formula & space group & case & method & remark & result \\
\hline
VNbCSn & P-3m1 & neutral H in an interstitial position (H$_{i}$), 32-site supercell & mBEEF & - & mean density of states in a window of roughly ±0.4 eV centred on E$_F$ 0.579 states/eV per atom \\
Au$_{12}$AgIn$_3$ & Amm2 & neutral vacancy on the In sublattice (V$_{In}$) (site 2 of 2), 32-site supercell & r2SCAN-L & - & mean density of states in a window of roughly ±0.4 eV centred on E$_F$ 0.312 states/eV per atom \\
Al$_4$HfZr$_2$C$_6$ & R3m & neutral vacancy on the C sublattice (V$_{C}$) (site 1 of 6), 52-site supercell & DFT (r2SCAN) & - & mean density of states in a window of roughly ±0.4 eV centred on E$_F$ 0.080 states/eV per atom \\
Sc$_8$As$_4$S$_3$ & C2/m & Sc-site Ti (Ti$_{Sc}$) (next to 2 As and 3 S), substitution level 1/16 & vdW-DF2 & - & mean density of states in a window of roughly ±0.4 eV centred on E$_F$ 0.492 states/eV per atom \\
Nb3V2CN4 & P3m1 & - & N12 & - & mean density of states in a window of roughly ±0.4 eV centred on E$_F$ 0.420 states/eV per atom \\
Ba2CaMg3 & P4/mmm & Zr substituting for Ca, 11.1% Zr & hybrid DFT (HSE06) & - & mean density of states in a window of roughly ±0.4 eV centred on E$_F$ 0.809 states/eV per atom \\
InCr4CoSe8 & I-4m2 & P substituting for Se (next to 3 Cr and 1 In), 1 in 16 & DFT (r2SCAN) & - & mean density of states in a window of roughly ±0.4 eV centred on E$_F$ 0.222 states/eV per atom; degree of spin polarisation around E$_F$ 88.73 %; net spin magnetic moment per cell 18.9 Bohr magnetons; largest single-site spin moment (m$_{max}$) 3.118 Bohr magnetons \\
PdTe2 & P-3m1 & - & optPBE-vdW & - & mean density of states in a window of roughly ±0.4 eV centred on E$_F$ 0.525 states/eV per atom \\
Ti10Sn7 & P-31m & Sc substituting for Ti (14-fold site), 1 in 20 & hybrid DFT (HSE06) & - & mean density of states in a window of roughly ±0.4 eV centred on E$_F$ 0.590 states/eV per atom \\
Hf$_4$Ti$_2$Al$_3$C$_3$ & C2/c & neutral antisite Al on the Ti sublattice (Al$_{Ti}$), 24-site supercell & AM05 & - & mean density of states in a window of roughly ±0.4 eV centred on E$_F$ 0.407 states/eV per atom \\
Ni$_5$PdSi$_3$ & Amm2 & - & DFT (PBEsol) & - & mean density of states in a window of roughly ±0.4 eV centred on E$_F$ 0.379 states/eV per atom; Γ-point frequency of the computational cell's topmost phonon branch 421.9 cm⁻¹ \\
IrCoF6 & R-3 & Sb_{Co} defect, 1 of 4 replaced & DFT (PBEsol) & - & mean density of states in a window of roughly ±0.4 eV centred on E$_F$ 0.705 states/eV per atom; degree of spin polarisation around E$_F$ -50.50 %; net spin magnetic moment per cell 12 Bohr magnetons; largest single-site spin moment (m$_{max}$) 2.724 Bohr magnetons \\
TiSnPt$_2$Se$_8$ & P3m1 & neutral antisite Ti on the Pt sublattice (Ti$_{Pt}$) (site 1 of 2), 36-site supercell & GFN1-xTB (tight binding) & doubtful: the cell isn't fully relaxed & mean density of states in a window of roughly ±0.4 eV centred on E$_F$ 0.894 states/eV per atom \\
CrMn$_3$S$_6$ & R-3 & Mn-site Zn (Zn$_{Mn}$) (site 2 of 2), substitution level 1/9 & r2SCAN+rVV10 & - & mean density of states in a window of roughly ±0.4 eV centred on E$_F$ 0.344 states/eV per atom; degree of spin polarisation around E$_F$ 94.16 %; net spin magnetic moment per cell 22 Bohr magnetons; largest single-site spin moment (m$_{max}$) 4.152 Bohr magnetons \\
NbVSe4 & C2/m & - & rVV10 & - & mean density of states in a window of roughly ±0.4 eV centred on E$_F$ 0.428 states/eV per atom; degree of spin polarisation around E$_F$ -23.81 %; largest single-site spin moment (m$_{max}$) 1.152 Bohr magnetons; energy of mixing ΔE$_{mix}$ (reference states: NbSe$_2$ and VSe$_2$, both in space group P63/mmc) 5.128 meV atom⁻¹ \\
Sr$_3$YPt$_8$ & Cm & neutral vacancy on the Pt sublattice (V$_{Pt}$) (site 1 of 4), 36-site supercell & hybrid DFT (HSE06) & - & mean density of states in a window of roughly ±0.4 eV centred on E$_F$ 0.483 states/eV per atom \\
Fe$_7$Co & P4/mmm & - & DFT-LDA & - & mean density of states in a window of roughly ±0.4 eV centred on E$_F$ 0.998 states/eV per atom; degree of spin polarisation around E$_F$ 12.25 %; largest single-site spin moment (m$_{max}$) 2.261 Bohr magnetons \\
Ca2RhIn3 & P63/mmc & neutral In interstitial, 36-atom cell & BEEF-vdW & - & mean density of states in a window of roughly ±0.4 eV centred on E$_F$ 0.453 states/eV per atom \\
Ba$_3$Sr$_2$Pd & Immm & Pd-site In (In$_{Pd}$), with 16.7% indium & optB88-vdW & - & mean density of states in a window of roughly ±0.4 eV centred on E$_F$ 1.069 states/eV per atom \\
ZrTaC$_2$ & R-3m & - & HSE03 & - & mean density of states in a window of roughly ±0.4 eV centred on E$_F$ 0.218 states/eV per atom \\
Y2Rh3Sn5 & Cmc21 & Cd substituting for Sn (site 2 of 5), 10% Cd & rev-vdW-DF2 & - & mean density of states in a window of roughly ±0.4 eV centred on E$_F$ 0.514 states/eV per atom \\
MgScPd$_4$Ga$_2$ & P4/mmm & Pd-site Ag (Ag$_{Pd}$), substitution level 1/16 & DFT (PBEsol) & - & mean density of states in a window of roughly ±0.4 eV centred on E$_F$ 0.452 states/eV per atom \\
Ag3Al5 & P3m1 & Zn substituting for Ag (site 2 of 6), 16.7% Zn & MS-PBEl & - & mean density of states in a window of roughly ±0.4 eV centred on E$_F$ 0.353 states/eV per atom \\
Y4GaTeSe2 & P2/m & neutral Te vacancy, 32-atom cell & DFT-LDA & - & mean density of states in a window of roughly ±0.4 eV centred on E$_F$ 0.437 states/eV per atom \\